Calculated properties

In₂NiMg (Cmcm, #63) was studied in r2SCAN, where its enthalpy of formation equals -0.2 eV/atom. Within r2SCAN+U, Co3(P2O7)2 (P21/c) is found to have a net magnetization of 0.0 Bohr magnetons per atom.